Calculated properties

Pr2V2O7 (space group Fd-3m) was studied in SCAN, where its highest spin moment of any atom equals 1.840 μB.
Within DFT-LDA, HfNb3S4O4 (space group Cmmm) is found to have a density of states N(E) averaged over approximately EF ± 0.4 eV of 0.487 states/eV per atom.
Within r2SCAN meta-GGA, YKO2 (space group P63/mmc) (under 1.5 GPa) is found to have a computed Eg (direct) of 1.775 eV.
MnSi (space group Pm-3m) was studied in r2SCAN meta-GGA (remark: doubtful: a missing or small moment may come from starting with too little spin, or none), where its density of states N(E) averaged over approximately EF ± 0.2 eV equals 0.923 states/eV per atom and its mean Fermi velocity ⟨vF⟩ equals 4.121 10⁵ m/s.